Simulation summary

compound, symmetry, method, computed band gap Eg [eV]
MnCmOTe2, C2/m, HSE06, 0.0
Mg2TaIr3, Cmmm, r²SCAN, 0.0
Rh3SBr7, "P3m1, trigonal", r2SCAN+rVV10, 1.2
CsYbSe2 (cesium ytterbium selenide), "P63/mmc, hexagonal", HSE06, 1.6
Cs4Sb2O5, "Cm, monoclinic", HSE06, 3.8
Ce5Cm3N8, "R-3m, rhombohedral", HSE06, 0.0
CsGeH3, Pnma, HSE06, 3.4
KRa2BiO5 (potassium radium bismuth oxide), "Immm, orthorhombic", r²SCAN, 1.8